Compound & Symmetry & System & Functional & Remark & Result \\
\hline
Pb2ZrTiO6 & R3m & Fe on Pb's site, on the 3a site with 9 O neighbours at a mean 2.77 Å, with the pure elements as reservoirs & HSE & a lower state may be missing; a hybrid suits this metal reservoir poorly; not checked against measurements & formation energy in the -1 charge state with the Fermi level at the valence band maximum 3.00 eV \\
ordered Mg$_{0.5}$Zn$_{0.5}$O & Pmc2$_{1}$ & Sn$_{\mathrm{Mg}}$ center, alloy with ordered site occupancies, growth conditions best suited to forming the defect, μ_Sn − μ_Sn(elemental) = 0 eV, μ_Mg − μ_Mg(elemental) = -3.09 eV & r2SCAN with HSE06 band edges & the host itself is unstable; the chemical potentials are unsure; an unsure finite-size correction; not checked against measurements & formation energy in the +2 charge state with the Fermi level at the valence band maximum -4.37 eV; formation energy with the Fermi level at midgap -0.50 eV \\
AlSb & F$\bar{4}$3m & K$_{\mathrm{i}}$ center, optimal growth conditions for doping, K at -0.99 eV on a chemical-potential scale where the pure element is 0 & r2SCAN+rVV10 with HSE06 band edges + a hydrogenic model with r2SCAN's band mass & a lower state may be missing; not checked against measurements & formation energy in the 0 charge state with the Fermi level at the valence band maximum 3.18 eV \\
Al$_{2}$MgO$_{4}$ spinel & - & Ta$_{\mathrm{Mg}}$ center, under the most favourable growth conditions for the dopant, Δμ_Ta = 0 eV and Δμ_Mg = -1.84 eV relative to the elemental phases & r2SCAN with HSE06 band edges & not checked against measurements & formation energy in the +2 charge state with the Fermi level at the valence band maximum -5.47 eV; formation energy in the +1 charge state with the Fermi level at the valence band maximum -0.93 eV; formation energy in the 0 charge state with the Fermi level at the valence band maximum 5.23 eV; formation energy in the -1 charge state with the Fermi level at the valence band maximum 12.05 eV; formation energy in the -2 charge state with the Fermi level at the valence band maximum 19.33 eV \\
Al4Sb3As & P-43m & F on As's site, an ordered alloy, in the growth that favours it most, with chemical potentials relative to the elements of -5.22 eV for F and -1.22 eV for As & r2SCAN+rVV10 with HSE06 band edges & not checked against measurements & formation energy in the +2 charge state with the Fermi level at the valence band maximum 2.08 eV; formation energy in the +1 charge state with the Fermi level at the valence band maximum 2.65 eV; formation energy in the 0 charge state with the Fermi level at the valence band maximum 2.92 eV; formation energy in the -1 charge state with the Fermi level at the valence band maximum 4.22 eV; formation energy in the -2 charge state with the Fermi level at the valence band maximum 5.41 eV; formation energy with the Fermi level at midgap 2.92 eV \\
B-Nb$_{2}$O$_{5}$ & - & Bi$_{\mathrm{Nb}}$ center, under the most favourable growth conditions for the dopant, Δμ_Bi = -2.06 eV and Δμ_Nb = -7.36 eV relative to the elemental phases & r2SCAN with HSE06 band edges + a polaron self-interaction correction & not checked against measurements & formation energy in the +1 charge state with the Fermi level at the valence band maximum 1.68 eV \\
ordered Mg$_{0.125}$Zn$_{0.875}$Se & F$\bar{4}$3m & W$_{\mathrm{i}}$ center, ordered alloy, under the most favorable growth conditions for the defect, Δμ_W = 0 eV relative to the elemental phase & r2SCAN with HSE06 band edges & a lower state may be missing; not checked against measurements & formation energy in the +2 charge state with the Fermi level at the valence band maximum 2.63 eV; formation energy in the +1 charge state with the Fermi level at the valence band maximum 4.15 eV; formation energy in the 0 charge state with the Fermi level at the valence band maximum 6.40 eV; formation energy in the -1 charge state with the Fermi level at the valence band maximum 8.98 eV; formation energy with the Fermi level at midgap 5.13 eV \\
ordered Mg$_{0.75}$Cd$_{0.25}$Te & P$\bar{4}$3m & Re$_{\mathrm{Cd}}$ center, alloy with ordered site occupancies, growth conditions best suited to forming the defect, μ_Re − μ_Re(elemental) = 0 eV, μ_Cd − μ_Cd(elemental) = -0.78 eV & r2SCAN+rVV10 with HSE06 band edges & not checked against measurements & formation energy in the +2 charge state with the Fermi level at the valence band maximum 2.21 eV; formation energy in the +1 charge state with the Fermi level at the valence band maximum 2.79 eV; formation energy in the -1 charge state with the Fermi level at the valence band maximum 6.72 eV; formation energy in the -2 charge state with the Fermi level at the valence band maximum 10.38 eV \\
sphalerite-type CdTe & - & Ti$_{\mathrm{i}}$ center, optimal growth conditions for doping, Ti at -0.69 eV on a chemical-potential scale where the pure element is 0 & r2SCAN+rVV10 with HSE06 band edges & a lower state may be missing; the defect may not keep this charge in a larger cell; an unsure finite-size correction; not checked against measurements & formation energy in the +4 charge state with the Fermi level at the valence band maximum -0.17 eV \\
Ta$_{3}$N$_{5}$ & Cmcm & Co$_{\mathrm{Ta}}$ center, occupying the 4c position with 6 neighbouring N at an average of 2.08 Å, chemical potentials 0 eV (Co) and -1.68 eV (Ta) measured from their elemental values & r2SCAN with HSE06 band edges & not checked against measurements & formation energy in the -4 charge state with the Fermi level at the valence band maximum 11.12 eV; formation energy with the Fermi level at midgap 4.57 eV \\
rhombohedral Bi$_{2}$Te$_{3}$ & - & Ta$_{\mathrm{i}}$ center, optimal growth conditions for doping, Ta at -0.38 eV on a chemical-potential scale where the pure element is 0 & r2SCAN+rVV10 with HSE06 band edges & a lower state may be missing; an unsure finite-size correction; not checked against measurements & formation energy in the +5 charge state with the Fermi level at the valence band maximum 0.15 eV \\
luzonite Ga3AlAs4 & P-43m & interstitial Zn, an ordered alloy, with the pure elements as reservoirs & HSE & a lower state may be missing; the guest may have taken a host atom's site; not checked against measurements & formation energy in the 0 charge state with the Fermi level at the valence band maximum 2.29 eV \\
Al2SbAs & P-4m2 & Mo on Al's site, an ordered alloy, in the growth that favours it most, with chemical potentials relative to the elements of -0.18 eV for Mo and -0.48 eV for Al & r2SCAN+rVV10 with HSE06 band edges & not checked against measurements & formation energy in the +1 charge state with the Fermi level at the valence band maximum 1.92 eV; formation energy in the 0 charge state with the Fermi level at the valence band maximum 2.61 eV; formation energy in the -1 charge state with the Fermi level at the valence band maximum 4.09 eV; formation energy in the -2 charge state with the Fermi level at the valence band maximum 6.10 eV; formation energy with the Fermi level at midgap 2.58 eV \\
tetragonal TiPbO$_{3}$ & P4mm & Co$_{\mathrm{i}}$ center, using elemental reference phases for the atomic chemical potentials & HSE & a lower state may be missing; a hybrid suits this metal reservoir poorly; not checked against measurements & formation energy in the -1 charge state with the Fermi level at the valence band maximum 5.43 eV \\
zircon (ZrSiO$_{4}$) & - & C$_{\mathrm{O}}$ center, under the most favourable growth conditions for the dopant, Δμ_C = 0 eV and Δμ_O = -4.36 eV relative to the elemental phases & r2SCAN with HSE06 band edges & not checked against measurements & formation energy in the +3 charge state with the Fermi level at the valence band maximum -3.24 eV; formation energy in the +1 charge state with the Fermi level at the valence band maximum 1.78 eV; formation energy in the 0 charge state with the Fermi level at the valence band maximum 4.54 eV; formation energy in the -1 charge state with the Fermi level at the valence band maximum 8.00 eV; formation energy in the -2 charge state with the Fermi level at the valence band maximum 12.39 eV; formation energy with the Fermi level at midgap 4.54 eV \\
zinc-blende Ge$_{0.5}$Si$_{0.5}$ & - & Li$_{\mathrm{Ge}}$ center, under the most favourable growth conditions for the dopant, Δμ_Li = -0.6 eV and Δμ_Ge = 0 eV relative to the elemental phases & r2SCAN with HSE06 band edges & not converged with the cell's size; not checked against measurements & formation energy in the 0 charge state with the Fermi level at the valence band maximum 3.79 eV \\